PBEsol run on Ti₂Ni₂GaBi in I-42d finished: harmonic mean of the directional hole effective masses = 0.946 m₀
r²SCAN run on (1 1 0) MnRhNiGa surface in F-43m, 6.2 Å film finished: mean nearest-neighbor separation = 2.498 Å, slab thickness between the outermost nuclei = 4.416 Å, shortest interatomic distance = 2.408 Å
MS1 run on (11-20) NaAg₂TlSe₂ surface in P-3m1, 4.5 Å film (remark: doubtful: it includes the strain energy of another functional's geometry) finished: surface energy γ = 0.30 J m-2
HSE06+D3 run on PbZnTe₂ in R3m, 2D sheet, 1 layer finished: mean nearest-neighbor separation = 2.777 Å, vertical distance between the top and bottom atoms = 5.186 Å, unit cell dimension a = 4.339 Å
r²SCAN run on (11-20) ordered AlP₀.₅As₀.₅ surface in R-3m, 3.6 Å film finished: electron affinity = 4.28 eV
OFR2 run on WMo₂NbC₄ in Imm2 (remark: doubtful: it includes the strain energy of another functional's geometry) finished: formation energy per atom = -0.26 eV atom⁻¹
r2SCAN+D3(BJ) run on Ni5AlSe2 in I4/mmm, sheet, 3 layers finished: DOS near E_F (about ±0.2 eV) = 0.456 states/eV per atom
r²SCAN run on RuRh₂Al₃ in P4/mmm, neutral antisite Ru on the Al sublattice (14-fold site), 24-atom cell, from the pure elements finished: formation energy E_f = 3.25 eV
vdW-DF2 run on LaIrAl2 in R3m, Co substituting for Ir, 1 in 16 (remark: doubtful: it includes the strain energy of another functional's geometry) finished: substitutional energy = 1.46 eV
PBEsol run on Sn₅Ge₅Si₂ in P3m1, As at the Ge position (site 1 of 5), 1 in 15 finished: calculated highest occupied to lowest unoccupied eigenvalue gap = 0.000 eV
r²SCAN run on (1 1 0) Hf₄ZrRh surface in P4/mmm, 9.1 Å film finished: workfunction = 3.94 eV
PBEsol run on Sn₃Ge₃Si in Cm, neutral Sn-site vacancy (site 5 of 6), 42-atom cell, from the pure elements finished: formation energy E_f = 1.55 eV
PBEsol run on Co₃NiAg₂Al₁₅ in Cm finished: ρ = 4.642 g/cm^3, mean nearest-neighbor separation = 2.561 Å, unit cell dimension a = 4.913 Å, b lattice parameter = 8.512 Å, c-axis length = 14.74 Å, conventional-cell β = 96.49 deg
r²SCAN run on ZnAl in P4/nmm, neutral Al-on-Zn antisite, 32-atom cell (remark: doubtful) finished: DOS near E_F (about ±0.4 eV) = 0.325 states/eV per atom
PBEsol run on (0 0 1) InNiO₃ surface in Pnma, 5.1 Å film finished: largest atomic spin magnetic moment = 0.652 μ_B
r²SCAN run on HfAgZn, (100) film, about 8 Å thick (on the ordered crystal's own axes), with Cu for the outermost Ag finished: DOS near E_F (about ±0.2 eV) = 0.834 states/eV per atom
PBEsol run on (1 1 0) MnRhCoZn surface in F-43m, 8.2 Å film (remark: doubtful) finished: surface energy γ = 2.20 J m-2
HSE06 run on Ni₈Ga₂Sb, (001) surface slab, about 11 Å thick (on the ordered crystal's own axes), with Ru for the outermost Ni finished: net magnetization = 0.43 μB/atom
r2SCAN+SOC run on SrLaIr in P3m1 finished: DOS near E_F (about ±0.4 eV) = 0.520 states/eV per atom
HSE06 run on (1 0 0) CaZn₂Si₂ surface in I4/mmm, 6.3 Å film finished: calculated bandgap energy = 0.00 eV
HSE06 run on Ge₄HfSnO₈ in P2/m, neutral Ge-site vacancy (site 1 of 2), 42-atom cell finished: average displacement of first-nearest-neighbor atoms away from the defect site = 0.080 Å, largest host-atom relaxation distance = 0.862 Å
WC run on (1 0 0) Pb₂SnSe₃ surface in Cmmm, 9.1 Å film (remark: doubtful: it includes the strain energy of another functional's geometry) finished: surface energy γ = 0.27 J m-2
r2SCAN+SOC run on (1 0 1) Ti₂Ge surface in P4/nmm, 9.7 Å film finished: DOS near E_F (about ±0.2 eV) = 1.161 states/eV per atom
r²SCAN run on (0 0 1) ZrPtPd₂ surface in Cmcm, 9.2 Å film finished: mean nearest-neighbor separation = 2.730 Å, slab thickness between the outermost nuclei = 6.981 Å, shortest interatomic distance = 2.695 Å
r²SCAN run on CsCl-type iron monosilicide, Re at the Fe position, 1 in 16 finished: substitutional energy = 0.77 eV
BEEF-vdW run on In₈N₂As₄BiSb in Cm (remark: doubtful: it includes the strain energy of another functional's geometry) finished: formation energy per atom = 0.14 eV atom⁻¹
HSE06 run on (1 0 0) RaPo₃ surface in P4/mbm, 16.5 Å film finished: surface energy γ = 0.21 J m-2
PET-MAD-S 1.6 (machine-learned potential) run on Nb₃W₂Mo₄ in P-3m1 finished: lowest Γ-point phonon frequency excluding acoustic modes (imaginary reported as negative) = 97.33 cm^-1
r²SCAN run on GeSiC in Cm, B at the C position (site 1 of 2), 1 in 12 finished: DOS near E_F (about ±0.4 eV) = 0.088 states/eV per atom
r2SCAN+SOC run on Mg3IrCu in Cmcm, (010) surface, 16.4 Å film finished: calculated bandgap energy = 0.00 eV
GAM run on Zr₃AlC₂ MAX phase, Hg at the Al position, 1 in 6 finished: DOS near E_F (about ±0.4 eV) = 0.349 states/eV per atom
r²SCAN run on YTiPt6 in P4/mmm, neutral Pt vacancy (next to 8 Pt, 2 Ti and 2 Y), 32-atom cell finished: average displacement of first-nearest-neighbor atoms away from the defect site = -0.042 Å, largest host-atom relaxation distance = 0.117 Å